First-principles data

- Zr6Ru5Pd in Immm: r²SCAN zirconium 4d density of states at the Fermi energy per eV per zirconium atom 0.64, ruthenium 4d density of states at the Fermi energy per eV per ruthenium atom 0.45, palladium 4d density of states at the Fermi energy per eV per palladium atom 0.78
- orthorhombic Ba$_{4}$Sr$_{2}$Ca$_{5}$ in Pbam, no. 55: r²SCAN barium 5d density of states at the Fermi energy per eV per barium atom 0.91, strontium 4d density of states at the Fermi energy per eV per strontium atom 0.60, calcium 3d density of states at the Fermi energy per eV per calcium atom 0.49
- Y3Rh2Ir in P4/mmm: r²SCAN yttrium 4d density of states at the Fermi energy per eV per yttrium atom 0.23, rhodium 4d density of states at the Fermi energy per eV per rhodium atom 0.34, iridium 5d density of states at the Fermi energy per eV per iridium atom 0.40
- monoclinic BaCuZn$_{4}$ in C2/m, no. 12: r²SCAN barium 5d density of states at the Fermi energy per eV per barium atom 0.92, copper 3d density of states at the Fermi energy per eV per copper atom 0.081, zinc 3d density of states at the Fermi energy per eV per zinc atom 0.007
- PdAu2Zn2 in R-3m: r²SCAN palladium 4d density of states at the Fermi energy per eV per palladium atom 0.14, gold 5d density of states at the Fermi energy per eV per gold atom 0.048, zinc 3d density of states at the Fermi energy per eV per zinc atom 0.006
- NiCu4Zn4 in I4/mmm: r²SCAN nickel 3d density of states at the Fermi energy per eV per nickel atom 0.67, copper 3d density of states at the Fermi energy per eV per copper atom 0.094, zinc 3d density of states at the Fermi energy per eV per zinc atom 0.008
- cubic ScNiPdIn in F$\bar{4}$3m, no. 216: r²SCAN scandium 3d density of states at the Fermi energy per eV per scandium atom 0.57, nickel 3d density of states at the Fermi energy per eV per nickel atom 0.61, palladium 4d density of states at the Fermi energy per eV per palladium atom 0.23, indium 5s density of states at the Fermi energy per eV per indium atom 0.046, indium 5p density of states at the Fermi energy per eV per indium atom 0.48
- orthorhombic La$_{3}$Pd$_{2}$Pt in Cmmm, no. 65: r²SCAN lanthanum 5d density of states at the Fermi energy per eV per lanthanum atom 0.90, lanthanum 4f density of states at the Fermi energy per eV per lanthanum atom 0.11, palladium 4d density of states at the Fermi energy per eV per palladium atom 0.18, platinum 5d density of states at the Fermi energy per eV per platinum atom 0.19